In the lab, GeO2 (amorphous) shows a formation enthalpy of -128.3 kcal/mol (298 K, glass).
Q: What does MACE-MPA-0+D3(BJ) (machine-learned potential) give for GeO2 (I-4m2)?
A: The formation energy is -1.80 eV per atom.